hcp-Ru STGB (112̄2)[11̄00] with Cl solute, substituting on the most compressed Ru site, one solute atom per 0.95 nm² / DFT-r2SCAN (remark: this method missed its lab check) / solute segregation energy, referenced to a substitutional site in bulk Ru (negative values favour segregation) -0.16 eV